K3ZnCl5 [I4/mcm] was studied in r²SCAN+rVV10, where its mean Bader basin volume (K) equals 20.8 Å³, its mean Bader basin volume (Zn) equals 12.1 Å³ and its mean Bader basin volume (Cl) equals 32.9 Å³.

Within r2SCAN meta-GGA, LaAg10Al2 [Fmmm] is found to have a mean Bader basin volume (La) of 22.6 Å³, a mean Bader basin volume (Ag) of 19.6 Å³ and a mean Bader basin volume (Al) of 12.0 Å³.

Within r²SCAN+U, Fe7O2F14 [P-1] is found to have a mean Bader basin volume (Fe) of 8.7 Å³, a mean Bader basin volume (O) of 14.7 Å³ and a mean Bader basin volume (F) of 14.3 Å³.

RaSr3Ti4O12 [P4/mmm] was studied in r2SCAN meta-GGA, where its mean Bader basin volume (Ra) equals 22.1 Å³, its mean Bader basin volume (Sr) equals 15.6 Å³, its mean Bader basin volume (Ti) equals 6.8 Å³ and its mean Bader basin volume (O) equals 12.5 Å³.

CrCoRu [P21/m] was studied in r2SCAN meta-GGA, where its mean Bader basin volume (Cr) equals 10.1 Å³, its mean Bader basin volume (Co) equals 11.5 Å³ and its mean Bader basin volume (Ru) equals 15.7 Å³.

ZnFe(PO4)2 [P21/m] was studied in r²SCAN+U, where its mean Bader basin volume (Zn) equals 8.8 Å³, its mean Bader basin volume (Fe) equals 7.7 Å³, its mean Bader basin volume (P) equals 2.8 Å³ and its mean Bader basin volume (O) equals 14.3 Å³.

Within r²SCAN+U, Ca2Co3O8 [P6_3mc] is found to have a mean Bader basin volume (Ca) of 12.7 Å³, a mean Bader basin volume (Co) of 7.0 Å³ and a mean Bader basin volume (O) of 13.0 Å³.

RuO4 [P-43n] was studied in r²SCAN+rVV10, where its mean Bader basin volume (Ru) equals 11.0 Å³ and its mean Bader basin volume (O) equals 15.2 Å³.

LaZn2Al2 [P4/nmm] was studied in r2SCAN meta-GGA, where its mean Bader basin volume (La) equals 23.2 Å³, its mean Bader basin volume (Zn) equals 23.1 Å³ and its mean Bader basin volume (Al) equals 15.0 Å³.

Within r2SCAN meta-GGA, Mn3S4 [P-1] is found to have a mean Bader basin volume (Mn) of 10.7 Å³ and a mean Bader basin volume (S) of 24.0 Å³.

NaMnI4 [C2/m] was studied in r²SCAN+U+rVV10, where its mean Bader basin volume (Na) equals 9.6 Å³, its mean Bader basin volume (Mn) equals 13.2 Å³ and its mean Bader basin volume (I) equals 46.5 Å³.

Na2MnTe2 [Ibam] was studied in r²SCAN+rVV10, where its mean Bader basin volume (Na) equals 10.6 Å³, its mean Bader basin volume (Mn) equals 15.6 Å³ and its mean Bader basin volume (Te) equals 53.3 Å³.

Within r2SCAN meta-GGA, SrCa3Au2 [C2/m] is found to have a mean Bader basin volume (Sr) of 22.4 Å³, a mean Bader basin volume (Ca) of 22.4 Å³ and a mean Bader basin volume (Au) of 51.1 Å³.

Sc3AuGa3 [Imm2] was studied in r2SCAN meta-GGA, where its mean Bader basin volume (Sc) equals 12.4 Å³, its mean Bader basin volume (Au) equals 26.0 Å³ and its mean Bader basin volume (Ga) equals 23.2 Å³.

Ag4Al7 [C2/m] was studied in r2SCAN meta-GGA, where its mean Bader basin volume (Ag) equals 19.9 Å³ and its mean Bader basin volume (Al) equals 14.3 Å³.

C16H14O2 [P2_12_12] was studied in r²SCAN+rVV10, where its mean Bader basin volume (C) equals 10.3 Å³, its mean Bader basin volume (H) equals 6.2 Å³ and its mean Bader basin volume (O) equals 18.3 Å³.

Within r2SCAN meta-GGA, Ca2Pd3AuGa4 [P-4m2] is found to have a mean Bader basin volume (Ca) of 14.2 Å³, a mean Bader basin volume (Pd) of 23.7 Å³, a mean Bader basin volume (Au) of 24.9 Å³ and a mean Bader basin volume (Ga) of 17.0 Å³.

Within r²SCAN+rVV10, C6H12N6O8Pt [P2_1/c] is found to have a mean Bader basin volume (Pt) of 19.2 Å³, a mean Bader basin volume (C) of 4.4 Å³, a mean Bader basin volume (O) of 15.2 Å³, a mean Bader basin volume (N) of 15.5 Å³ and a mean Bader basin volume (H) of 2.8 Å³.

Ba2GdPaO6 [Fm-3m] was studied in r2SCAN meta-GGA, where its mean Bader basin volume (Ba) equals 25.5 Å³, its mean Bader basin volume (Gd) equals 13.9 Å³, its mean Bader basin volume (Pa) equals 15.1 Å³ and its mean Bader basin volume (O) equals 15.7 Å³.

Zr5CuBi3 [P6_3/mcm] was studied in r2SCAN meta-GGA, where its mean Bader basin volume (Zr) equals 17.1 Å³, its mean Bader basin volume (Cu) equals 19.2 Å³ and its mean Bader basin volume (Bi) equals 30.8 Å³.

Within r²SCAN+rVV10, Y4Rh3Bi8 [P-4m2] is found to have a mean Bader basin volume (Y) of 16.8 Å³, a mean Bader basin volume (Rh) of 21.3 Å³ and a mean Bader basin volume (Bi) of 32.0 Å³.

swedenborgite NaBe4SbO7 was studied in r2SCAN meta-GGA, where its mean Bader basin volume (Na) equals 8.2 Å³, its mean Bader basin volume (Be) equals 1.4 Å³, its mean Bader basin volume (Sb) equals 8.5 Å³ and its mean Bader basin volume (O) equals 13.0 Å³.

ScPd6Pb [P4/mmm] was studied in r2SCAN meta-GGA, where its mean Bader basin volume (Sc) equals 9.9 Å³, its mean Bader basin volume (Pd) equals 17.1 Å³ and its mean Bader basin volume (Pb) equals 17.6 Å³.

Within r2SCAN meta-GGA, PdPt3Ga4 [R3] is found to have a mean Bader basin volume (Pd) of 16.2 Å³, a mean Bader basin volume (Pt) of 19.0 Å³ and a mean Bader basin volume (Ga) of 11.4 Å³.

Within r2SCAN meta-GGA, YSc2Fe [P4/mmm] is found to have a mean Bader basin volume (Y) of 31.4 Å³, a mean Bader basin volume (Sc) of 15.1 Å³ and a mean Bader basin volume (Fe) of 27.7 Å³.

Sr2SnO4 [Cmce] was studied in r2SCAN meta-GGA, where its mean Bader basin volume (Sr) equals 17.1 Å³, its mean Bader basin volume (Sn) equals 9.4 Å³ and its mean Bader basin volume (O) equals 15.1 Å³.

Within r2SCAN meta-GGA, TiS2 [I4/m] is found to have a mean Bader basin volume (Ti) of 8.8 Å³ and a mean Bader basin volume (S) of 26.8 Å³.

CaLaCu [I4mm] was studied in r²SCAN+rVV10, where its mean Bader basin volume (Ca) equals 18.6 Å³, its mean Bader basin volume (La) equals 36.4 Å³ and its mean Bader basin volume (Cu) equals 31.2 Å³.

BaIrIn3 [Pnma] was studied in r2SCAN meta-GGA, where its mean Bader basin volume (Ba) equals 28.4 Å³, its mean Bader basin volume (Ir) equals 26.1 Å³ and its mean Bader basin volume (In) equals 25.0 Å³.

Within r2SCAN meta-GGA, TaW4Mo [P2_1/m] is found to have a mean Bader basin volume (Ta) of 14.4 Å³, a mean Bader basin volume (W) of 16.6 Å³ and a mean Bader basin volume (Mo) of 16.0 Å³.

Ca2Pd4AgSn3 [P-4m2] was studied in r2SCAN meta-GGA, where its mean Bader basin volume (Ca) equals 15.0 Å³, its mean Bader basin volume (Pd) equals 23.7 Å³, its mean Bader basin volume (Ag) equals 20.9 Å³ and its mean Bader basin volume (Sn) equals 23.9 Å³.

Within r2SCAN meta-GGA, monoclinic SiP2O7 is found to have a mean Bader basin volume (Si) of 2.4 Å³, a mean Bader basin volume (P) of 2.7 Å³ and a mean Bader basin volume (O) of 14.5 Å³.